MACE-MPA-0 (machine-learned potential) gives Pd$_{2}$Co$_{3}$Ni$_{2}$ [R3m] (-3% (11-20) biaxial strain) an atomic volume of 12.1 Å³/atom.

PET-OMat-S (machine-learned potential) gives CaScSb$_{2}$ [I4/mmm] an atomic volume of 28.6 Å³/atom.

r²SCAN gives ScHf$_{2}$Fe$_{9}$ [R-3m] an atomic volume of 14.0 Å³/atom.

MACE-MPA-0 (machine-learned potential) predicts that YSc$_{2}$GaN$_{4}$ [P1] (P1 ordered phase, 54% dissimilar pairs) has an atomic volume of 11.9 Å³/atom.